## cubic GaN, V_Ga migration, ion charge: 3, path: the easiest
HSE06 on a learned potential's paths results
migration energy barrier: 2.13 eV

## rock-salt MgO, interstitial K (K_i) diffusion, charge state +1
HSE06 hybrid DFT results
remark: The lowest form's or the saddle's largest moves, in the smaller cell and then in HSE06, add up to over 0.8 Å, so HSE06's value is less sure; this method missed its lab check
ΔEm for three-dimensional migration: 1.26 eV